Calculated properties

At the r2SCAN+U level, double perovskite Ba2NiMoO6 [Fm-3m, cubic] shows a mean net atomic charge of Ba from Bader analysis of 1.60 e, a mean net atomic charge of Ni from Bader analysis of 1.37 e, a mean net atomic charge of Mo from Bader analysis of 2.85 e and a mean net atomic charge of O from Bader analysis of -1.24 e.

At the r2SCAN+U level, Tl2MnF4 [I4/mmm, tetragonal] shows a mean net atomic charge of Tl from Bader analysis of 0.86 e, a mean net atomic charge of Mn from Bader analysis of 1.64 e and a mean net atomic charge of F from Bader analysis of -0.84 e.

At the r2SCAN level, NbRh6Zn5 [Cmmm, orthorhombic] shows a mean net atomic charge of Nb from Bader analysis of 1.51 e, a mean net atomic charge of Rh from Bader analysis of -0.60 e and a mean net atomic charge of Zn from Bader analysis of 0.42 e.

According to r2SCAN, Li4SnS4 [Pnma] has a mean net atomic charge of Li from Bader analysis of 0.89 e, a mean net atomic charge of Sn from Bader analysis of 1.60 e and a mean net atomic charge of S from Bader analysis of -1.29 e.